Calculated properties

amorphous HfO2 with 6.7 OH per nm², reaction O-H* + WCl5 → O-WCl4* + HCl, 1.19 nm² cell, gas at 10 Pa by transition-state theory on HSE06-D3(BJ)//r²SCAN+rVV10 (remark: not checked against measurements; one patch of a glass that a learned potential made; other bonds change too; with estimated vibrations) => kB T² d ln k_des/dT for the gaseous product at 250 °C 0.44 eV, log10 k in s⁻¹ for the product desorption step at 250 °C 12.6
OH-terminated amorphous Al2O3 (7.2 OH nm⁻²), reaction O-H* + APTES → O-Si(OEt)2(C3H8N)* + EtOH (APTES = (3-aminopropyl)triethoxysilane), lateral cell area 1.11 nm², under 10 Pa of gas by transition-state theory on optB88-vdW//r²SCAN+rVV10 (remark: not checked against measurements; one patch of a glass that a learned potential made; the slab has a lower form) => kB T² d ln k_des/dT for the gaseous product at 250 °C 1.03 eV, log10 k in s⁻¹ for the product desorption step at 250 °C 7.2
methylated a-SiO2 slab modeling SiOCH, bearing 2.8 Si-CH3 groups and 1.4 OH groups per nm², reaction O-H* + Ta(NtBu)(NMe2)3 → O-Ta(NtBu)(NMe2)2* + HNMe2 (Ta(NtBu)(NMe2)3 = (tert-butylimido)tris(dimethylamido)tantalum), lateral cell area 1.45 nm², under 10 Pa of gas by transition-state theory on ωB97M-V//r²SCAN+rVV10 (remark: not checked against measurements; an upper limit; one patch of a glass that a learned potential made; the slab may have a lower form) => kB T² d ln k_des/dT for the gaseous product at 250 °C 0.56 eV, log10 k in s⁻¹ for the product desorption step at 250 °C 12.8
a-TiO2 (4.1 OH/nm²) after the reaction O-H* + Ru(tmm)(CO)3 → O-Ru(CO)3(tmm·H)*, reaction Ru(CO)3(tmm·H)* + H2 → RuH(CO)3(tmm·H)* + H* (with that H on an atom that held the fragment, and then RuC7H8O3 leaves to the gas), lateral cell area 1.46 nm², under 10 Pa of gas by transition-state theory on HSE06-D3(BJ)//r²SCAN+rVV10 (remark: not checked against measurements; one patch of a glass that a learned potential made) => kB T² d ln k_des/dT for the gaseous product at 250 °C 0.98 eV, log10 k in s⁻¹ for the product desorption step at 250 °C 9.1
amorphous Si3N4 functionalized with fluorine at 4.3 atoms/nm² and NH at 4.3 groups/nm², reaction F* + BuSH → SBu* + HF (BuSH = butanethiol), lateral cell area 1.16 nm², under 10 Pa of gas by transition-state theory on r²SCAN+rVV10 (remark: not checked against measurements; its edge-sharing tetrahedra may be unusually reactive; one patch of a glass that a learned potential made; the slab has a lower form) => kB T² d ln k_des/dT for the gaseous product at 250 °C 0.37 eV, base-10 logarithm of the Arrhenius A factor for release of the gaseous product from the surface, in s⁻¹, at 250 °C 15.0, log10 k in s⁻¹ for the product desorption step at 250 °C 11.4
clean TiN(100), reaction [C6H6N]* + Mo(PhEt)2 → [C6H6N]Mo(PhEt)* + PhEt (Mo(PhEt)2 = bis(ethylbenzene)molybdenum) at a full inhibitor layer of aniline (bound by aniline → C6H6N* + ½ H2; 4.5 per nm²), less one molecule per cell,, lateral cell area 1.78 nm², under 10 Pa of gas by transition-state theory on rev-vdW-DF2//r²SCAN+rVV10 (remark: not checked against measurements; with estimated vibrations) => kB T² d ln k_des/dT for the gaseous product at 250 °C 0.58 eV, log10 k in s⁻¹ for the product desorption step at 250 °C 10.6
OH-terminated amorphous Ta2O5 (4.7 OH nm⁻²), reaction O-H* + HfCp2Me2 → O-Hf(C5H5)2Me* + CH4 (HfCp2Me2 = bis(cyclopentadienyl)dimethylhafnium), lateral cell area 1.27 nm², under 10 Pa of gas by transition-state theory on ωB97M-V//r²SCAN+rVV10 (remark: not checked against measurements; one patch of a glass that a learned potential made; the slab has a lower form) => kB T² d ln k_des/dT for the gaseous product at 250 °C 0.14 eV, log10 k in s⁻¹ for the product desorption step at 250 °C 11.7
clean (111) facet of Cu, reaction C4H10N* + H2 → BuNH2 + H* at a full inhibitor layer of butylamine (bound by BuNH2 → C4H10N* + ½ H2; 6.1 per nm²), lateral cell area 1.48 nm², under 10 Pa of gas by transition-state theory on rev-vdW-DF2//r²SCAN+rVV10 (remark: r2SCAN+rVV10 missed its lab check on layers' densities and losses; with estimated vibrations) => kB T² d ln k_des/dT for the gaseous product at 250 °C 0.68 eV, log10 k in s⁻¹ for the product desorption step at 250 °C 11.8